Within transition-state theory on optB88-vdW//r2SCAN+rVV10, tricarbonyl(trimethylenemethane)ruthenium adsorbed on a full inhibitor layer of isopropanol (bound by iPrOH → C3H7O* + ½ H2; 5.0 per nm²) on bare TiN(100) (1.78 nm² cell) (remark: not checked against measurements; with estimated vibrations) is found to have a log10 k_des (k_des in s⁻¹) for desorption of the intact molecule at 150 °C of 12.1.
Within rev-vdW-DF2//r2SCAN+rVV10, the reaction SiH2(NEt2)2 → C8H21N2Si* + H* (by C-H scission; SiH2(NEt2)2 = bis(diethylamino)silane) at a full inhibitor layer of butanethiol (bound by BuSH → C4H9S* + ½ H2; 5.7 per nm²) on Ru (0001), bare (1.57 nm² cell) (remark: not checked against measurements; the inhibitors move aside, over an unknown barrier) is found to have an adsorbed-product state energy with respect to the isolated reactants of 2.36 eV.
Within transition-state theory on optB88-vdW//r2SCAN+rVV10, tricarbonyl(trimethylenemethane)ruthenium adsorbed on a full inhibitor layer of aniline (bound by aniline → C6H6N* + ½ H2; 3.5 per nm²), less one molecule per cell, on W(110), with half a layer of O in threefold hollows (2×1) (1.70 nm² cell, gas at 10 Pa) (remark: not checked against measurements; with estimated vibrations) is found to have a log10(equilibrium coverage) of the molecularly adsorbed species at 250 °C, as a fraction of sites and with reactions neglected of -3.6.
Within transition-state theory on ωB97M-V//r2SCAN+rVV10, (cyclopentadienyl)tris(dimethylamido)hafnium adsorbed on hexagonal La2O3(0001) surface with a hydroxyl density of 10.0 OH/nm² (1.20 nm² cell) (remark: not checked against measurements; includes a rearrangement of the surface; the slab has a lower form; the surface has many forms, and lower ones may exist) is found to have an Arrhenius activation energy for molecular desorption (250 °C) of 1.33 eV, a log10 k_des (k_des in s⁻¹) for desorption of the intact molecule at 150 °C of 7.1, a log10 k_des (k_des in s⁻¹) for desorption of the intact molecule at 250 °C of 10.1 and a log10 k_des (k_des in s⁻¹) for desorption of the intact molecule at 350 °C of 12.2.
Within r2SCAN+rVV10, tetrakis(dimethylamido)hafnium adsorbed on a full inhibitor layer of 1-octanethiol (bound by OctSH + OH* → C8H17S* + H2O; 4.2 per nm²) on amorphous HfO2 with 6.7 OH per nm² (1.19 nm² cell) (remark: not checked against measurements; one patch of a glass that a learned potential made) is found to have a molecular E_ads, negative for exothermic adsorption of -0.67 eV.
The reaction O-H* + NiCp2 → O-Ni(C5H5)* + CpH (NiCp2 = bis(cyclopentadienyl)nickel) at a full inhibitor layer of (dimethylamino)trimethylsilane (bound by SiMe3(NMe2) + H* → SiC3H9* + C2H7N; 2.8 per nm²), less one molecule per cell, on amorphous SiO2 film surface with an areal OH density of 4.1/nm² (1.45 nm² cell, gas at 10 Pa) was studied in transition-state theory on r2SCAN+rVV10 (remark: not checked against measurements; one patch of a glass that a learned potential made; the slab has a lower form; with estimated vibrations), where its lg(r_net / s⁻¹) per site, competing pathways excluded, T = 150 °C equals -6.9, its lg(r_net / s⁻¹) per site, competing pathways excluded, T = 250 °C equals -5.7 and its lg(r_net / s⁻¹) per site, competing pathways excluded, T = 350 °C equals -4.8.
Bis(diethylamino)silane adsorbed on a full inhibitor layer of butanethiol (bound by BuSH → C4H9S* + ½ H2; 6.1 per nm²), less one molecule per cell, on Cu (111), bare (1.48 nm² cell) was studied in transition-state theory on r2SCAN+rVV10 (remark: not checked against measurements; with estimated vibrations), where its log10 k_des (k_des in s⁻¹) for desorption of the intact molecule at 150 °C equals 12.2.
Within transition-state theory on r2SCAN+rVV10, the reaction C4H10O3P* + H* → C4H10 + HO3P* at a full inhibitor layer of butylphosphonic acid (bound by BuPO3H2 + OH* → PC4H10O3* + H2O; 1.4 per nm²) on amorphous WO3 with 4.1 × 10¹⁴ OH/cm² (model of W native oxide) (1.46 nm² cell) (remark: this method missed its lab check on layers' densities and losses; a lower path may exist; one patch of a glass that a learned potential made; with estimated vibrations) is found to have a log10 of the forward pre-exponential factor (in s⁻¹) at 250 °C of 12.9 and a log10[k₊ (s⁻¹)] for the forward reaction at 250 °C of -13.4.
Within transition-state theory on HSE06-D3(BJ)//r2SCAN+rVV10, the reaction Ru(dmbd)(CO)2* + H2 → Ru(dmbd)(CO)2(H2) (which leaves the surface) on hydroxylated monoclinic ZrO2(-111), with 4.5 bridging OH per nm², carrying the product of Ru(dmbd)(CO)3 → Ru(dmbd)(CO)2* + CO (1.33 nm² cell, gas at 10 Pa) (remark: not checked against measurements) is found to have a lg(r_net / s⁻¹) per site, competing pathways excluded, T = 150 °C of -3.1, a lg(r_net / s⁻¹) per site, competing pathways excluded, T = 250 °C of -1.6, a lg(r_net / s⁻¹) per site, competing pathways excluded, T = 350 °C of -0.6 and a lg(r_net / s⁻¹) per site, competing pathways excluded, T = 450 °C of 0.2.
Within transition-state theory on rev-vdW-DF2//r2SCAN+rVV10, the reaction Hf(NEtMe)4 → Hf(NEtMe)3* + NEtMe* (opening one of the surface's Si-Si bonds; Hf(NEtMe)4 = tetrakis(ethylmethylamido)hafnium) on Si(100)-(2×1), with one Cl on each dimer atom (1.18 nm² cell, gas at 10 Pa) (remark: this method missed its lab check on sticking probabilities; a higher saddle may lie on the way; a lower path may exist; an electron probably moves on adsorption; crowded by its periodic images; the product can fall back, so it assumes a further step that takes 1 s; with estimated vibrations) is found to have a lg(r_net / s⁻¹) per site, competing pathways excluded, T = 150 °C of -37.6, a lg(r_net / s⁻¹) per site, competing pathways excluded, T = 250 °C of -34.0, a lg(r_net / s⁻¹) per site, competing pathways excluded, T = 350 °C of -31.7 and a lg(r_net / s⁻¹) per site, competing pathways excluded, T = 450 °C of -30.0.
The reaction O-H* + SiH4 → O-SiH3* + H2 on amorphous Al2O3 with 7.2 OH per nm² (1.11 nm² cell, gas at 10 Pa) was studied in transition-state theory on optB88-vdW//r2SCAN+rVV10 (remark: r2SCAN+rVV10 missed its lab check on sticking probabilities; a higher saddle may lie on the way; an unconfirmed saddle; an upper limit; from a constrained structure, not a true saddle; includes a surface proton's move; one patch of a glass that a learned potential made; other bonds change too; the slab has a lower form), where its lg(k/s⁻¹) for the reaction starting from the adsorbed state, 250 °C equals 4.4.
Within transition-state theory on ωB97M-V//r2SCAN+rVV10, the reaction Ru(dmbd)(CO)3 → Ru(dmbd)(CO)2* + CO (Ru(dmbd)(CO)3 = tricarbonyl(2,3-dimethylbutadiene)ruthenium) on β-Si3N4(0001) with a mixed termination of Si-H at 6.0 nm⁻² and NH at 6.0 nm⁻² (1.50 nm² cell, gas at 10 Pa) (remark: r2SCAN+rVV10 missed its lab check on sticking probabilities) is found to have a lg(r_net / s⁻¹) per site, competing pathways excluded, T = 150 °C of -19.4, a lg(r_net / s⁻¹) per site, competing pathways excluded, T = 250 °C of -15.7, a lg(r_net / s⁻¹) per site, competing pathways excluded, T = 350 °C of -13.2 and a lg(r_net / s⁻¹) per site, competing pathways excluded, T = 450 °C of -11.3.
The reaction [C6H5N]H* + Ru(EtCp)2 → [C6H5N]Ru(EtCp)* + EtCpH (Ru(EtCp)2 = bis(ethylcyclopentadienyl)ruthenium) at a full inhibitor layer of aniline (bound by aniline + OH* → C6H6N* + H2O; 2.7 per nm²), less one molecule per cell, on amorphous MoO3 slab with a surface OH density of 4.1 per nm², modeling the native oxide on molybdenum (1.46 nm² cell) was studied in HSE06-D3(BJ)//r2SCAN+rVV10 (remark: not checked against measurements; one patch of a glass that a learned potential made), where its ETS − E(separated reactants) equals 1.64 eV, its reaction barrier from the adsorbed state equals 2.74 eV and its adsorbed-product state energy with respect to the isolated reactants equals 0.62 eV.
Within r2SCAN+rVV10, Si3H8 adsorbed on bare (100)-oriented Si0.5Ge0.5 surface reconstructed into a p(2×2) pattern of tilted dimers (1.22 nm² cell) (remark: not checked against measurements; one random arrangement of the alloy) is found to have a molecular E_ads, negative for exothermic adsorption of -0.77 eV.